Simulation summary

| Crystal | Space group | Theory | Maximum atomic magnetic moment μ_max [μB] | μ_0M_s [T] | Lowest energy among non-FM spin configurations, referenced to FM [meV per magnetic atom] |
|---|---|---|---|---|---|
| LiCaFeN2 | P3m1, trigonal | r2SCANh | 3.46 | 0.00 | -268 |